When interstitial La (La<sub>i</sub>) diffusion in C [Fd-3m] (diamond-cubic, 3+ charge state) is calculated with HSE06 hybrid DFT (remark: In r2SCAN, with 2 unpaired electrons, a form that isn't compact lies up to 1.6 eV below the one that the barrier counts from), the 3D migration energy barrier E<sub>m</sub> is 2.80 eV.